Calculated properties

[DD-PBE0 on HSE06 geometries] monoclinic HfO2 (P21/c), Rh on Hf's site, charge -2, spin 1/2, about C1 symmetry, nucleus: O with 3 Hf at 2.08 to 2.14 Å, 2.54 Å from the atom with the most spin (remark: the sign means little, as η is near 1): nuclear quadrupole coupling constant of ¹⁷O = -0.73 MHz
[PBEsol on HSE06 geometries] cubic MgO (magnesium oxide) (Fm-3m), Na_Mg-N_O complex, charge +1, spin 1/2, about Cs symmetry, nucleus: O with 6 Mg at 2.09 to 2.15 Å, 2.71 Å from the atom with the most spin, mean of 2 alike (remark: this charge is never the stable one; the sign means little, as η is near 1): nuclear quadrupole coupling constant of ¹⁷O = -0.68 MHz